Calculated properties

Calculations on an O vacancy with added N near the interface of amorphous SiO2 on β-Ga2O3(-201) (1.0 Å into the β-Ga2O3 from interface 1) with r²SCAN (remark: one site in one model; shallow levels aren't counted; the passivant doesn't stay bonded at the defect; includes a wider rearrangement of the stack; a more oxidized form may be more stable) yield a stable charge with the Fermi level at the VBM of β-Ga2O3 of 5 e and a stable charge with the Fermi level at the CBM of β-Ga2O3 of -1 e.
Calculations on a V_O–H complex near the a-Al₂O₃/β-Ga₂O₃(2̄01) interface (β-Ga₂O₃, d = 6.0 Å from interface 1) with r²SCAN (remark: one site in one model; shallow levels aren't counted; the passivant doesn't stay bonded at the defect; its depth differs with its charge) yield a stable charge with the Fermi level at the VBM of β-Ga2O3 of 3 e and a stable charge with the Fermi level at the CBM of β-Ga2O3 of 1 e.